{"compound": "NaCaAs", "space_group": "F-43m, #216", "system": "(110) slab", "method": "r2SCAN meta-GGA", "ionization potential [eV]": 3.66}
{"compound": "InTe2", "space_group": "Pnma", "method": "r2SCAN+rVV10", "net magnetic moment [μB per atom]": 0.00}